r²SCAN run on MgRh6SiAs3 (P-6m2) finished: real relative permittivity (n² − k²) at 633 nm = 3.7, Im(ε) at 633 nm = 19